First-principles data

rhombohedral Lu1 Te2 Tl1 (R-3m), Tl-site vacancy (V_Tl), growth conditions giving the lowest defect formation energy / r2SCAN+rVV10 with HSE06 band edges (remark: Its formation energy is below zero at every Fermi level, so either the crystal takes up this defect in bulk, or a competing phase that would limit it isn't listed) / midgap formation energy -0.77 eV